r2SCAN run on Cs₂AgRhCl₆ in No. 225 finished: mean electron mass = 0.46 electron masses
PET-OMat-S (machine-learned potential) run on beta-USi₂, +2% biaxial strain in the (10-10) plane finished: lowest optical phonon at the zone centre (negative if imaginary) = 136.2 cm⁻¹
r2SCAN+rVV10 run on CS₂ in No. 164 finished: volume = 14.2 Å³ per atom
r2SCAN run on AuPbBi in No. 156, -1% biaxial strain in the (0001) plane finished: strain normal to the (0001) plane = 1.126 %